According to PBE, In2AlGaNAs3 (R3m) has a N(E) within ~0.2 eV of EF of 0.121 states/eV per atom.

According to PBEsol, Pb3Na (No. 123) (under biaxial strain of -2.25% in the (110) plane, other dimensions fixed) (remark: doubtful) has a N(E) within ~0.2 eV of EF of 0.486 states/eV per atom, a Fermi-surface average of vF of 5.784 10⁵ m/s and a strain energy of 8.724 meV/atom.